DFT (PBEsol) run on Cs1 H2 K4 Rb1 Te2 (space group I4/mmm, #139), uniaxially strained by -4.5% along [110] finished: atomic volume = 31.5 A^3/atom